Computed values

CdZr3O (#63), lattice fixed to that of MgZr3O / HSE06 hybrid DFT / calculated E_gap 0.00 eV
Ti2Ag3 (#139), pressurized to 15 GPa / AM05 / calculated E_gap 0.00 eV
layered perovskite strontium pyroniobate (#36) / GW (G0W0@r2SCAN) / calculated E_gap 4.38 eV; vs expt.: band gap = 4.1 eV ((110) layered perovskite)
Ga6P2AsSb3 (P3m1), +1% biaxial strain in the (0001) plane / HSE06 hybrid DFT / calculated E_gap 0.26 eV